First-principles data

crystal, space group, system, theory, remark, ¹⁷O quadrupole coupling constant [MHz], Voronoi atomic spin population ρ [electrons]
alpha-quartz silicon dioxide, P3₂21, "Al_Si-Naᵢ complex, charge -1, spin 1/2, about C1 symmetry, nucleus: O with 1 Si at 1.65 Å, 1 Al at 1.72 Å and 1 Na at 2.19 Å, 1.65 Å from the atom with the most spin", r2SCAN on HSE06 geometries, this charge is never the stable one, -4.32, 0.024